{"compound": "tetragonal LaRhIrGe2", "space_group": "P4/nmm", "method": "r2SCAN", "reflectivity (450 nm) [%]": 42, "reflectivity (550 nm) [%]": 48, "reflectivity (633 nm) [%]": 51, "reflectivity (650 nm) [%]": 53}
{"compound": "tetragonal YCoAl5", "space_group": "P4/mmm", "method": "r2SCAN", "reflectivity (450 nm) [%]": 54, "reflectivity (550 nm) [%]": 48, "reflectivity (633 nm) [%]": 49, "reflectivity (650 nm) [%]": 50}
{"compound": "hexagonal SrPd5", "space_group": "P6/mmm", "method": "r2SCAN", "reflectivity (450 nm) [%]": 57, "reflectivity (550 nm) [%]": 60, "reflectivity (633 nm) [%]": 62, "reflectivity (650 nm) [%]": 63}
{"compound": "hexagonal Nb2CP", "space_group": "P63/mmc", "method": "r2SCAN", "reflectivity (450 nm) [%]": 47, "reflectivity (550 nm) [%]": 49, "reflectivity (633 nm) [%]": 53, "reflectivity (650 nm) [%]": 54}
{"compound": "TbNi2B2C", "space_group": "I4/mmm", "method": "r2SCAN", "reflectivity (450 nm) [%]": 52, "reflectivity (550 nm) [%]": 49, "reflectivity (633 nm) [%]": 51, "reflectivity (650 nm) [%]": 51}
{"compound": "tetragonal MnPd2Ag", "space_group": "P4/mmm", "method": "r2SCAN", "reflectivity (450 nm) [%]": 61, "reflectivity (550 nm) [%]": 60, "reflectivity (633 nm) [%]": 57, "reflectivity (650 nm) [%]": 57}
{"compound": "hexagonal HfOsAs", "space_group": "P-62m", "method": "r2SCAN", "reflectivity (450 nm) [%]": 52, "reflectivity (550 nm) [%]": 49, "reflectivity (633 nm) [%]": 48, "reflectivity (650 nm) [%]": 48}
{"compound": "trigonal SrIn2Sn2", "space_group": "P-3m1", "method": "r2SCAN", "reflectivity (450 nm) [%]": 61, "reflectivity (550 nm) [%]": 59, "reflectivity (633 nm) [%]": 52, "reflectivity (650 nm) [%]": 51}